Calculated properties

Within DFT-PBEsol, Nb3Co5Ni3 (Cm, No. 8) (remark: doubtful: it includes the strain energy of another functional's geometry) is found to have an energy of formation of -0.15 eV per atom.
Within PET-OMat-S (machine-learned potential), InGaSe2 (R3m, No. 160) (remark: doubtful: it includes the strain energy of another functional's geometry) is found to have an energy of formation of -0.52 eV per atom.